Calculated properties

Calculations on cubic K6VBr8 (No. 225) with HSE06 yield a calculated minimum vertical gap between the valence and conduction bands of 4.00 eV.
Calculations on tetragonal ZrCuSn2 (No. 129) with r2SCAN yield an EFG tensor eigenvalue Vzz for Zr of -2.42 ×10²¹ V/m², an electric field gradient asymmetry η at the zirconium nucleus of 0.00, an absolute value of the nuclear quadrupole coupling constant of zirconium of 10.3 MHz, a highest Zr NQR frequency of 3.09 MHz, an EFG tensor eigenvalue Vzz for Cu of -0.19 ×10²¹ V/m² and an electric field gradient asymmetry η at the copper nucleus of 0.00.